Calculated properties

r²SCAN, harmonic run on cubic Zr6Ni16Al7 [Fm-3m, cubic] finished: lowest optical phonon at Γ (negative if imaginary) by r2SCAN = 98 cm⁻¹, highest phonon at Γ without the LO shift by r2SCAN = 420 cm⁻¹, lowest phonon among the waves that double the cell (negative if imaginary) by r2SCAN = 77 cm⁻¹, most imaginary phonon (negative, or 0 if there is none) by r2SCAN = 0 cm⁻¹, top of the phonon spectrum by r2SCAN = 420 cm⁻¹, mean phonon frequency by r2SCAN = 213 cm⁻¹
r²SCANh run on triclinic Ga24Al7BN32 [P1, triclinic] finished: computed band gap = 3.70 eV
HSE06 run on monoclinic Sn2Ge2O7 [C2, monoclinic] finished: complexity factor of the electrons in HSE06 = 1.1, electron mass in HSE06, in the lightest direction = 0.74 mₑ, electron mass in HSE06, in the heaviest direction = 1.71 mₑ, least vertical distance from the electrons' band to the next, near its edge, in HSE06 = 2.08 eV, assured complexity factor of the electrons in HSE06 = 1.1, assured density-of-states mass of the electrons in HSE06 = 1.22 mₑ
r²SCAN+U run on triclinic SrV4O10 [P-1, triclinic], neutral vanadium monovacancy (v_V), V-rich chemical potentials finished: defect formation energy = 6.62 eV
r²SCAN run on inverse spinel Mg2SnO4 [Imma, orthorhombic] finished: density = 4.76 g/cm³, energy above competing phases = 10 meV/atom, cohesive energy = 5.08 eV/atom; vs experiment: Mg2SnO4 (Fd-3m): density = 4.74 g/cm³
HSE06 run on ZrMoO5 [C2/c] finished: computed least direct gap = 3.68 eV, density = 3.63 g/cm³, energy above competing phases = 80 meV/atom
derived from a search for surface states (r²SCAN) run on calcite-type ScBO3 finished: share of the crystal's semilocal gap that the face keeps = 89 %
r²SCAN run on hexagonal Zr3C2Bi [P63/mmc, hexagonal] finished: bulk modulus = 147 GPa